Mo(110), with half a layer of O in threefold hollows (2×1), then modified (added F: 7.2 per nm²), recoil ejection of MoO from the surface, kick along the outward normal to the group MoO as a whole with ligands that it shared with its neighbours, which has 10 Mo-Mo, 1 Mo-F, 1 Mo-O and 2 O-Mo bonds to the surface and whose Mo lies 1.42 Å below the highest atom, 1.12 nm² cell at 0 K; r2SCAN; Bader charge on the kicked Mo atom before the kick 0.84 e; average Bader charge on the bonded F neighbours prior to recoil -0.65 e; average Bader charge on the bonded Mo neighbours prior to recoil 0.44 e; average Bader charge on the bonded O neighbours prior to recoil -0.91 e